Calculated properties

Formula  Space group  System  Functional  Result
monoclinic strontium orthogermanate  #11  -  AM05  heat of formation -2.51 eV/atom
brookite (titanium(IV) oxide)  -  shear strain of +2.25% between the [100] and [001] directions  rigid-ion Morse (force field)  strain energy 1.986 meV/atom; τ 2.602 GPa